{"compound": "monoclinic Mg2SeTe4Zn3", "space_group": "Cm, monoclinic", "system": "neutral Te vacancy defect (site 4 of 4), 30-atom supercell", "method": "r2SCAN+D3(BJ)", "calculated maximum bandgap in the neighbourhood of the Fermi energy [eV]": 0.890, "calculated gap between the highest occupied and lowest unoccupied levels [eV]": 0.890}